{"formula": "a-InGaZnO₄", "case": "O atom (neighbours Ga at 1.89 Å (which has 4 O), Zn at 1.99 Å (4 O), Zn at 2.12 Å (4 O), In at 2.25 Å (4 O); 5.79 Å from the defect) at an O vacancy holding one H (charge 0; as H on metal; the missing O was bonded to 2 In and 1 Ga; nearest metals Ga at 2.1 Å, Ga at 2.3 Å, In at 2.5 Å, In at 2.7 Å and In at 3.4 Å)", "xc": "HSE06 on r²SCAN geometries", "remark": "a learned potential made the glass; it may ionize in a larger cell; this form is never the stable one in HSE06", "N_s↑ − N_s↓ in the atom's PAW sphere [electrons]": 0.018, "p-projected spin density integrated over the atomic PAW sphere [electrons]": 0.056}